DFT results

## orthorhombic Ti₃IrN [Cmcm], (1 3 0) surface
r2SCAN results
surface energy per unit area: 2.16 J/m2